Calculated properties

- monoclinic hafnium oxide (P2_1/c, monoclinic), oxygen self-interstitial neighboring interstitial hydrogen, charge 0, spin 1/2, about C1 symmetry, nucleus: Hf with 7 O at 2.04 to 2.24 Å, 4.32 Å from the atom with the most spin: HSE06 (remark: this charge is never the stable one; the isotropic part lacks core polarization) isotropic hyperfine coupling constant of ¹⁷⁷Hf 6.63 MHz, axial hyperfine constant b of hafnium-177 with A∥ = a + 2b 1.11 MHz